Crystal; Symmetry; Theory; Mean distance from Re to its 6 nearest neighbours [Å]
W2Re2S7Se; Pm; PBE+D3(BJ); 2.419